Formula; Symmetry; System; Functional; Formation enthalpy [eV/atom]
Bi₂InO₂S₂Cl; I4mm; -; r²SCAN+rVV10; -1.1
LaNi₂P₄; I4/mmm; -; r²SCAN; -0.8
Mn₃BC; Cmcm; -; r²SCAN; -0.2
Mn₄As₂HBr; P4̄m2; -; r²SCAN; -0.3
Hf₃MoAs₆; P2₁/m; NSP calculation; r²SCAN+rVV10; -0.7
Sc2S5; P-1; -; r²SCAN+rVV10; -1.5
Pt₂TiSiS₆; Pm; -; r²SCAN+rVV10; -0.8
YPtB; Pbca; -; r²SCAN; -0.8
HgCd2BeTe4; I-42m; -; r²SCAN+rVV10; -0.4
Hf₃Mo₂N₃; I4/mmm; -; r²SCAN; -1.5
Bi₂Sb₂Se₃; R3̄m; -; r²SCAN+D4; -0.3
AuCrF3; Cm; -; r²SCAN+U; -2.4